DFT results

Within hybrid DFT (HSE06), a nitrogen dangling bond with three Ga neighbours plus an added F atom, near the interface of SiO2 grown on the polar faces of Al0.25Ga0.75N (1.1 Å into the Al0.25Ga0.75N from interface 2, the N face, (000-1), of Al0.25Ga0.75N against SiO2) (remark: one site in one model; the defect moves or rebonds away from this site; the site was built around H, so may be tight; a lower structure may be missing; a nearby site is lower; a lower state of another sort isn't counted; not checked against measurements) is found to have a binding energy (positive if bound) relative to interstitial F 4.8 Å into the Al0.25Ga0.75N (Fermi level at the VBM of Al0.25Ga0.75N) of 0.84 eV.